Simulation summary

We ran HSE06 on the (100) facet of VCoNi2Si5 (Imm2) (t_film = 7.6 Å) and found that its work function is 4.62 eV.

When the (001) facet of TiV3 (Cmcm) (t_film = 6.3 Å) is calculated with vdW-DF-C09, the work function is 4.19 eV.

We ran PBEsol on the (110) facet of Au4CuGa2 (Pbam) (t_film = 10.9 Å) and found that its work function is 4.84 eV.

We ran HSE03 on the (110) facet of α-ZrSi (t_film = 5.0 Å) and found that its work function is 4.14 eV.

We ran v2-sregTM on a (0001) thin film of Ir2In3 (≈11 Å thick, In → Zn substitution at the outermost In sites) and found that its work function is 4.38 eV.

We ran r2SCAN on the (11-20) facet of CoPtNiSi3 (R3m) (t_film = 3.7 Å) (remark: doubtful: the cells may differ in a second way, such as a distortion that only some of them made, so their differences needn't come from the stated change) and found that its work function is 4.86 eV.

When the (110) facet of TiPdZn2 (F-43m) (t_film = 8.6 Å) is calculated with PBEsol, the work function is 4.40 eV.

When the (11-20) surface of BaCaAs2 (P-6m2) (7.1 Å film) is calculated with TASK (remark: doubtful), the work function is 2.21 eV.

When the (101) facet of TiNb2Ga4 (I4/mmm) (t_film = 12.6 Å) is calculated with optB88-vdW, the work function is 4.72 eV.

When the (010) facet of Sr5Si4 (C2/m) (t_film = 7.2 Å) is calculated with r2SCAN, the work function is 3.17 eV.

When the (101) surface of Y5Ru4Ni (P4/mmm) (13.2 Å film) is calculated with vdW-DF3-opt2, the work function is 3.47 eV.

We ran HSE12s on the (010) facet of Sc3CoAg2 (Cmmm) (t_film = 20.5 Å) and found that its work function is 3.40 eV.